DFT results

With HISS, we obtain for SrHf14Si9 in P1, No. 1 (far configuration) (remark: doubtful: it includes the strain energy of another functional's geometry) a pairwise interaction energy ΔE_int (positive = repulsive) of 0.939 eV.
Calculations on Hg3Zn12S3As2Se10 in Cm, No. 8 (far configuration) with PET-OMat-S+D3(BJ) (machine-learned potential) yield a pairwise interaction energy ΔE_int (positive = repulsive) of -0.285 eV.
Calculations on Pd3Nb6S16Br2 in Cm (close pair) with rVV10 (remark: doubtful: the reference from which the result counts may be unsound) yield a pairwise interaction energy ΔE_int (positive = repulsive) of -0.242 eV.
Calculations on H4Mn2P2SO9 in P1, No. 1 (pair in the middle configuration) with HSE06 (remark: not the ground state; doubtful: it includes the strain energy of another functional's geometry) yield a pairwise interaction energy ΔE_int (positive = repulsive) of 0.210 eV.
Calculations on Rh6Sn6SbS5 in P1, No. 1 (far configuration) with r²SCAN+rVV10 (remark: doubtful) yield a pairwise interaction energy ΔE_int (positive = repulsive) of -0.175 eV.
With LDA, we obtain for Cd2Al7GeAs8S2 in Cm, No. 8 (far configuration) (remark: doubtful: it includes the strain energy of another functional's geometry) a pairwise interaction energy ΔE_int (positive = repulsive) of -0.005 eV.
With r2SCAN, we obtain for SrHf7C8 in P4/mmm, No. 123 (far configuration) (remark: doubtful) a pairwise interaction energy ΔE_int (positive = repulsive) of 0.354 eV.
Calculations on Ag4Cu4Ti2SeS7 in Cm, No. 8 (far configuration) with r2SCAN yield a pairwise interaction energy ΔE_int (positive = repulsive) of -0.004 eV.
With HSE06, we obtain for Ga8Al4As2BiSb9 in Cm (far pair) (remark: doubtful: it includes the strain energy of another functional's geometry) a pairwise interaction energy ΔE_int (positive = repulsive) of -0.061 eV.
Calculations on Cu4Zn2Sn2SeS7 in P1, No. 1 (near configuration) with PBEsol+D3(BJ) (remark: doubtful: it includes the strain energy of another functional's geometry) yield a pairwise interaction energy ΔE_int (positive = repulsive) of -0.004 eV.
With r²SCAN+rVV10, we obtain for Zn13Fe2S6Se9 in P1, No. 1 (near configuration) (remark: doubtful: the reference from which the result counts may be unsound) a pairwise interaction energy ΔE_int (positive = repulsive) of 0.018 eV.
Calculations on Na6P2SbSe7 in Cm, No. 8 (near configuration) with PBEsol yield a pairwise interaction energy ΔE_int (positive = repulsive) of -0.990 eV.
With AM05, we obtain for Mg5NiRh5P in C2/m, No. 12 (near configuration) (remark: doubtful: it includes the strain energy of another functional's geometry) a pairwise interaction energy ΔE_int (positive = repulsive) of 0.095 eV.
Calculations on Mg5Pt20Zn13Sn2 in P1 (far pair) with PBEsol (remark: doubtful) yield a pairwise interaction energy ΔE_int (positive = repulsive) of 0.244 eV.
Calculations on Mn7FeAl8 in Fd-3m (far pair) with r2SCAN (remark: doubtful) yield a pairwise interaction energy ΔE_int (positive = repulsive) of -0.009 eV.
Calculations on WSi5C5N in P1, No. 1 (far configuration) with PBEsol (remark: doubtful: the cell, or its vacuum, may be too small for this result) yield a pairwise interaction energy ΔE_int (positive = repulsive) of -0.094 eV.
With PBEsol, we obtain for Li2H2Zn2C2SeO7 in Cm, No. 8 (far configuration) a pairwise interaction energy ΔE_int (positive = repulsive) of -0.322 eV.
With CHGNet 0.3.0 (machine-learned potential), we obtain for Pb6SnPTe6 in P1, No. 1 (near configuration) a pairwise interaction energy ΔE_int (positive = repulsive) of 0.053 eV.
Calculations on Ag10FeCu5 in Cm, No. 8 (near configuration) with EAM (force field) yield a pairwise interaction energy ΔE_int (positive = repulsive) of -0.012 eV.
With r²SCAN+rVV10, we obtain for Pt7SbS8 in P1, No. 1 (far configuration) a pairwise interaction energy ΔE_int (positive = repulsive) of 0.551 eV.
With PBEsol, we obtain for Nb7ReRh8 in C2/m, No. 12 (far configuration) (remark: doubtful) a pairwise interaction energy ΔE_int (positive = repulsive) of 0.181 eV.
With MACE-MPA-0 (machine-learned potential), we obtain for Ga7AlSiAs7 in P1, No. 1 (near configuration) a pairwise interaction energy ΔE_int (positive = repulsive) of 0.116 eV.
With r²SCAN+SOC, we obtain for Au8CdCu5Zn2 in Cm, No. 8 (far configuration) (remark: doubtful: it includes the strain energy of another functional's geometry) a pairwise interaction energy ΔE_int (positive = repulsive) of -0.281 eV.
Calculations on Sr3Ca5LuAs6 in C2/m, No. 12 (far configuration) with HSE06 (remark: doubtful: it includes the strain energy of another functional's geometry) yield a pairwise interaction energy ΔE_int (positive = repulsive) of -0.062 eV.